Mg3Zn3S4Se2 [P3m1] | DFT (r2SCAN) (remark: without LO-TO splitting) | highest optical phonon frequency at Γ 404 cm-1
ScI3 [R-3], -1.5% (0001) biaxial strain | DFT (LDA) (remark: without LO-TO splitting) | highest optical phonon frequency at Γ 270 cm-1
Ga4BAs5 [I-4m2], in the Ga4BP5 lattice | PET-OMat-S+D3(BJ) (machine-learned potential) (remark: without LO-TO splitting) | highest optical phonon frequency at Γ 634 cm-1
ordered PbHg0.5Zn1.5Te3 [P3m1] | MACE-MPA-0 (machine-learned potential) (remark: without LO-TO splitting) | highest optical phonon frequency at Γ 165 cm-1
Y2CuIn [Fm-3m] | DFT-PBEsol (remark: without LO-TO splitting) | highest optical phonon frequency at Γ 154 cm-1
ScTe [P63/mmc], -0.8% (0001) biaxial strain | hybrid DFT (HSE06) (remark: without LO-TO splitting) | highest optical phonon frequency at Γ 227 cm-1
LiZrSe2 [P-3m1], uniaxially strained by +1.5% along [0001], zero transverse strain | MACE-MPA-0 (machine-learned potential) (remark: without LO-TO splitting) | highest optical phonon frequency at Γ 288 cm-1
SrMn2Sb2 [P-3m1], -1% biaxial strain in the (0001) plane | hybrid DFT (HSE06) (remark: not the ground state; doubtful: it relaxed to a cell whose proportions differ from the given one's by over 8%; without LO-TO splitting) | highest optical phonon frequency at Γ 179 cm-1
Ba2V3O9 [P21], +1.5% uniaxial strain along [001] | DFT-PBEsol (remark: without LO-TO splitting) | highest optical phonon frequency at Γ 909 cm-1
BeCd2S2Se [Imm2] | PET-MAD-S 1.6 (machine-learned potential) (remark: without LO-TO splitting) | highest optical phonon frequency at Γ 519 cm-1
Na2HgS2 [I4/mmm] | BEEF-vdW (remark: without LO-TO splitting) | highest optical phonon frequency at Γ 344 cm-1
L10 VPt, ε_[001] = -2%, uniaxial | PBEsol+D3(BJ)-ATM (remark: without LO-TO splitting) | highest optical phonon frequency at Γ 257 cm-1